DFT results

strontium oxyapatite (O$_{25}$P$_6$Sr$_{10}$) / r²SCAN / volume: 14.7 Å^3/atom
BiO$_3$Tl in #148 / vdW-DF3-opt2 / volume: 18.9 Å^3/atom
monoclinic Zn₂Nd₂SbAsO₂ in P2/m / HSE / volume: 20.1 Å^3/atom
N$_2$TiZn in #4 / r²SCAN+rVV10 / volume: 11.9 Å^3/atom